DFT results

Within r2SCAN+rVV10, tantalum barium lanthanum silicon oxide glass (Ta0.6Ba0.2La0.1Si0.1O2.05) (remark: a learned potential made the glass) is found to have a Cahill-Pohl minimum thermal conductivity at 300 K of 0.69 W/mK, a Cahill-Pohl lower limit to the thermal conductivity at high T of 0.74 W/mK, a speed of sound (longitudinal) of 3.91 km/s and a transverse elastic wave velocity of 2.05 km/s.
S-Ge glass (36 at.% Ge, balance S) was studied in r2SCAN+rVV10 (remark: a learned potential made the glass; its conductivities tend to be high), where its Cahill-Pohl minimum thermal conductivity at 300 K equals 0.38 W/mK, its Cahill-Pohl lower limit to the thermal conductivity at high T equals 0.39 W/mK, its speed of sound (longitudinal) equals 2.95 km/s and its transverse elastic wave velocity equals 1.65 km/s.
S-Ge-Si glass (39 at.% Ge and 11 at.% Si, balance S) was studied in r2SCAN+rVV10 (remark: a learned potential made the glass; its conductivities tend to be high), where its Cahill-Pohl minimum thermal conductivity at 300 K equals 0.47 W/mK, its Cahill-Pohl lower limit to the thermal conductivity at high T equals 0.49 W/mK, its speed of sound (longitudinal) equals 3.44 km/s and its transverse elastic wave velocity equals 1.96 km/s.
yttrium zirconium oxide glass (Y0.5Zr0.5O1.75) was studied in r2SCAN+rVV10 (remark: a learned potential made the glass), where its Cahill-Pohl minimum thermal conductivity at 300 K equals 1.0 W/mK, its Cahill-Pohl lower limit to the thermal conductivity at high T equals 1.2 W/mK, its speed of sound (longitudinal) equals 5.89 km/s and its transverse elastic wave velocity equals 3.02 km/s.
Within r2SCAN+rVV10, Zr-doped SiO2 glass (6 cation % Zr) (remark: a learned potential made the glass) is found to have a Cahill-Pohl minimum thermal conductivity at 300 K of 0.99 W/mK, a Cahill-Pohl lower limit to the thermal conductivity at high T of 1.1 W/mK, a speed of sound (longitudinal) of 5.61 km/s and a transverse elastic wave velocity of 3.39 km/s.
IZO glass (In:Zn = 91:9) was studied in r2SCAN+rVV10 (remark: a learned potential made the glass), where its Cahill-Pohl minimum thermal conductivity at 300 K equals 0.89 W/mK, its Cahill-Pohl lower limit to the thermal conductivity at high T equals 0.98 W/mK, its speed of sound (longitudinal) equals 4.98 km/s and its transverse elastic wave velocity equals 2.45 km/s.
Within r2SCAN+rVV10, Si0.275B0.637C0.088:H glass (9 at.% H, 1.872 g/cm3) (remark: a learned potential made the glass) is found to have a Cahill-Pohl minimum thermal conductivity at 300 K of 1.4 W/mK, a Cahill-Pohl lower limit to the thermal conductivity at high T of 1.9 W/mK, a speed of sound (longitudinal) of 8.38 km/s and a transverse elastic wave velocity of 5.17 km/s.
Within r2SCAN+rVV10, Hf-Ti-Ta-O glass (cation ratio Hf:Ti:Ta = 83:9:8) (remark: a learned potential made the glass) is found to have a Cahill-Pohl minimum thermal conductivity at 300 K of 0.90 W/mK, a Cahill-Pohl lower limit to the thermal conductivity at high T of 1.0 W/mK, a speed of sound (longitudinal) of 4.64 km/s and a transverse elastic wave velocity of 2.44 km/s.
silicon aluminum strontium boron oxide glass (Si0.58Al0.24Sr0.11B0.07O1.735) was studied in r2SCAN+rVV10 (remark: a learned potential made the glass), where its Cahill-Pohl minimum thermal conductivity at 300 K equals 0.99 W/mK, its Cahill-Pohl lower limit to the thermal conductivity at high T equals 1.1 W/mK, its speed of sound (longitudinal) equals 5.39 km/s and its transverse elastic wave velocity equals 3.19 km/s.
zirconium tantalum niobium oxide glass (Zr0.5Ta0.28Nb0.22O2.25) was studied in r2SCAN+rVV10 (remark: a learned potential made the glass), where its Cahill-Pohl minimum thermal conductivity at 300 K equals 0.89 W/mK, its Cahill-Pohl lower limit to the thermal conductivity at high T equals 0.98 W/mK, its speed of sound (longitudinal) equals 4.81 km/s and its transverse elastic wave velocity equals 2.49 km/s.
Within r2SCAN+rVV10, aluminum silicon titanium lanthanum oxide glass (Al0.58Si0.25Ti0.11La0.06O1.68) (remark: a learned potential made the glass) is found to have a Cahill-Pohl minimum thermal conductivity at 300 K of 1.2 W/mK, a Cahill-Pohl lower limit to the thermal conductivity at high T of 1.5 W/mK, a speed of sound (longitudinal) of 6.80 km/s and a transverse elastic wave velocity of 3.68 km/s.
amorphous Al53Mg47 oxynitride with 7% N was studied in r2SCAN+rVV10 (remark: a learned potential made the glass), where its Cahill-Pohl minimum thermal conductivity at 300 K equals 1.4 W/mK, its Cahill-Pohl lower limit to the thermal conductivity at high T equals 1.8 W/mK, its speed of sound (longitudinal) equals 8.00 km/s and its transverse elastic wave velocity equals 4.34 km/s.